formula  system  theory  remark  segregation energy from the film's middle (negative if favorable) [eV per Be]
a free-standing (001) film of 6 cation layers cut from polar orthorhombic (Pca21) HfO2  polar axis c, 1×2 cell, with 2 × (OH⁻ added on the positive face and H⁺ added on the negative face), doped with 1 Be for Hf and 1 O vacancy per 52 Å² cell, dopants in the outermost cation layer at the polarization's positive face  r²SCAN+rVV10  this method missed its lab check; includes a lasting rearrangement of the host; includes a rearrangement of a face with the dopants in the middle  -0.635